* dhcp Pd in P63/mmc, under +1% of biaxial strain in the (0001) plane: PBE a-axis length 2.807 Å, c-axis lattice parameter 9.104 Å
* W4S3Se3Te2 in #156, substitutional Bi impurity at the Te site (BiTe) (site 1 of 2), site fraction 1/6: r2SCAN+D3(BJ) a-axis length 3.291 Å, c-axis lattice parameter 26.41 Å, average distance from the dopant site to its 3 nearest neighbors 2.894 Å, volume change per atom 0.042 %
* BaPtSi3 in #107: r²SCAN a-axis length 4.421 Å, c-axis lattice parameter 10.09 Å, crystal density 7.020 g/cc, average nearest-neighbor distance ⟨dNN⟩ 2.651 Å, shortest interatomic distance d_min 2.458 Å; vs expt.: a = 4.401, c = 10.013 Å (BaNiSn3 type)
* TaInSe2 in P-6m2, Ga substituting for In, 11.1% Ga: r²SCAN a-axis length 3.436 Å, c-axis lattice parameter 9.317 Å, average distance from the dopant site to its 8 nearest neighbors 3.286 Å, volume change per atom -0.434 %